Fe7Pt8Ni (Cmmm), -1% biaxial strain in the (001) plane by PBEsol -> cell parameter a 10.64 Å, unit-cell parameter b 14.65 Å, c lattice constant 2.701 Å, crystallographic density D_x 15.87 g/cm3, mean NN distance 2.631 Å, d_min(Pt–first shell) 2.627 Å
A15 V3Ge, under uniaxial strain of +2% in the [111] direction by r2SCAN -> cell parameter a 4.749 Å, crystallographic density D_x 6.993 g/cm3, mean NN distance 2.444 Å, d_min(V–first shell) 2.375 Å, longest V–X distance (X = first-shell neighbor) 2.966 Å, average transverse strain -0.712 % [observed: unstrained V3Ge (A15, Pm-3n): a = 4.77 Å]
VTiO4 (I-4m2, No. 119), under uniaxial strain of +1% in the [001] direction by PBE -> cell parameter a 3.759 Å, c lattice constant 9.658 Å, crystallographic density D_x 3.962 g/cm3, mean NN distance 1.926 Å, d_min(V–first shell) 1.919 Å, longest V–X distance (X = first-shell neighbor) 1.959 Å
ordered In0.25Al0.75Sb (Pmm2, No. 25), (100) in-plane biaxial strain of -1.5% by PBE -> cell parameter a 4.526 Å, unit-cell parameter b 8.822 Å, c lattice constant 6.214 Å, crystallographic density D_x 4.570 g/cm3, mean NN distance 2.691 Å, d_min(In–first shell) 2.821 Å